Within Boltzmann equation in r²SCAN+rVV10, with K's mass set to 132.9, CsKPd2Se4 (C222_1) (temperature: 300, mass of: K, mass: 132.9) is found to have a mean width of the phonons, as a share of their frequency, at 300 K by the Boltzmann equation in r2SCAN, with one element's mass changed of 9.2 %.